When yttrium molybdenum oxide (YMoO₃) in Pnma is calculated with HSE06 hybrid DFT, the average altermagnetic spin splitting (HSE06) is 0.018 eV.

We ran r2SCAN+rVV10 on Cu5Te2F in P-1 and found that its net magnetization is 0.00 μ_B/atom.

When the (201) facet of iron silicide (Fe₇Si) in Pm3̄ is calculated with r2SCAN meta-GGA, the E_surf is 2.18 J/m^2.

When cubic calcium titanate is calculated with r2SCAN meta-GGA, the ΔE_f is -3.38 eV atom⁻¹. Experiment gives CaTiO3 (α) a formation enthalpy of -1658.5 kJ/mol (298 K).